DFT results

[collision-limit rate theory on ωB97M-V//ωB97X-D3(BJ)] the gas-phase ligand exchange HfHI3 + BH3 → HfH2I2 + BH2I (remark: not checked against measurements; no saddle was found, and the real rate may be far lower; the pair may be trapped as a complex): upper bound on log10(reaction probability per collision) at 100 °C (high-pressure limit) = -15.9, upper bound on log10(reaction probability per collision) at 200 °C (high-pressure limit) = -12.2, upper bound on log10(reaction probability per collision) at 300 °C (high-pressure limit) = -9.8, upper bound on log10(reaction probability per collision) at 400 °C (high-pressure limit) = -8.1